{"formula": "BiNa7O6", "sg": "R3, No. 146", "xc": "r2SCANh", "net magnetic moment [μB per atom]": 0.00}
{"formula": "ordered ZnSn0.5Ge0.5P2", "sg": "I-4, No. 82", "xc": "r2SCAN meta-GGA", "net magnetic moment [μB per atom]": 0.00}